Computed values

At the GGA-PBEsol level, Sn2PbSi5 (Cm) shows an energy of formation of 0.20 eV/atom.
At the r²SCAN level, beta-HfMo2O8 (C2/c) (-3% uniaxial strain along [100]) shows a calculated band gap of 3.31 eV.
According to LDA, Zr3SnO8 (Immm) has a calculated band gap of 2.66 eV.
At the r²SCANh level, Cs2RbBr3F6 (C2/m) shows a calculated band gap of 4.57 eV.